Computed values

xenon (space group Fm-3m), at 4.5 GPa; r2SCAN+D3(BJ); mean atomic volume: 41.2 Å³ per atom